crystal & symmetry & system & functional & remark & result & experiment \\
\hline
Zn$_{2}$Hg$_{2}$S$_{2}$TeSe & Pm & - & PBE & - & volume 27 Å³/atom & - \\
nickeline (NiAs) & P63/mmc & neutral As vacancy, 32-atom cell, Ni-rich & MACE-MPA-0 (machine-learned potential) & - & formation energy 1.1 eV & - \\
Ba-I & - & - & PET-OMat-S (machine-learned potential) & - & longitudinal speed of sound in a polycrystal 1.933 km/s; transverse speed of sound in a polycrystal 1.008 km/s; elastic Debye temperature 84.02 K & longitudinal speed of sound 2080 m/s (bcc, 293 K), transverse speed of sound 1160 m/s, or 1.16 km/s (295 K), Debye temperature 110 K (bcc) \\
HfZrCN & R3m & (11$\bar{2}$0) surface, 4.9 Å thick film & PBEsol & doubtful: it includes the strain energy of another functional's geometry & surface energy 3.6 J/m2 & - \\
β-Co & - & (110) surface, 7.4 Å thick film & PBE & doubtful: it includes the strain energy of another functional's geometry & surface energy 2.5 J/m2 & Co (Fm-3m): mean surface energy 1.95 J/m² (solid-vapour, near melting point) \\
Ti$_{2}$CN & R$\bar{3}$m & $\mathrm{Vac_{Ti}}^{0}$ defect, simulation box of 28 atoms & PBEsol & - & mean outward shift of the defect site's first shell of neighbours 0.073 Å; largest shift of a host atom 0.094 Å & - \\
CaF$_{2}$ & I4/mmm & +1.5% biaxial strain in the (001) plane & PBE0@PBE & - & calculated widest gap near the Fermi level 10.07 eV; calculated gap between filled and empty levels 10.07 eV & unstrained CaF2 (fluorite, Fm-3m): band gap 12.11 eV (298 K) \\
Zr$_{2}$Ni & I4/mcm & $\mathrm{Cu_{Ni}}$ defect, 12.5% Cu doping, +1.2% biaxial strain in the (001) plane & LDA & - & density of states within about 0.4 eV of the Fermi level 1.065 states/eV per atom & - \\